Simulation summary

## AgCl (R3m), (11-20) surface, 8.4 Å film
GGA-PBEsol results
avg. NN distance r_NN: 2.469 angstrom
separation of the film's two opposite outermost atomic planes: 6.745 angstrom
shortest interatomic contact: 2.414 angstrom

## Pd7Ni5, slab model of the (100) surface, approximately 11 Å thick, with Au on the outermost Ni sites
GGA-PBEsol results
avg. NN distance r_NN: 2.557 angstrom
vertical distance between the top and bottom atoms: 9.418 angstrom
substituent–host nearest-neighbor distance in the film: 2.695 angstrom

## calcium metatantalate (No. 12), (010) surface plane, 7.6 Å thick film
HSE results
avg. NN distance r_NN: 1.899 angstrom
separation of the film's two opposite outermost atomic planes: 6.153 angstrom
shortest interatomic contact: 1.776 angstrom

## FeCo4Pt5 (No. 47), (110) surface plane, 8.6 Å thick film
r²SCAN results
avg. NN distance r_NN: 2.584 angstrom
separation of the film's two opposite outermost atomic planes: 6.584 angstrom
shortest interatomic contact: 2.528 angstrom

## LuFeNO (No. 123), (110) surface plane, 6.9 Å thick film
GGA-PBEsol results
avg. NN distance r_NN: 2.139 angstrom
separation of the film's two opposite outermost atomic planes: 4.614 angstrom
shortest interatomic contact: 2.106 angstrom

## Sr2MgZn, slab model of the (110) surface, thickness: approx. 14 Å, indexing: ordered cell, substitution: Cd for outermost Zn
GGA-PBEsol results
avg. NN distance r_NN: 3.344 angstrom
vertical distance between the top and bottom atoms: 11.21 angstrom
substituent–host nearest-neighbor distance in the film: 3.282 angstrom

## Zr2Ti2N3 (No. 12), (001) surface plane, 10.2 Å thick film
r²SCAN results
avg. NN distance r_NN: 2.083 angstrom
separation of the film's two opposite outermost atomic planes: 8.476 angstrom
shortest interatomic contact: 1.947 angstrom

## Sc2MoGa5 (No. 107), (100) surface plane, 12.3 Å thick film
r²SCAN results
avg. NN distance r_NN: 2.626 angstrom
separation of the film's two opposite outermost atomic planes: 11.72 angstrom
shortest interatomic contact: 2.497 angstrom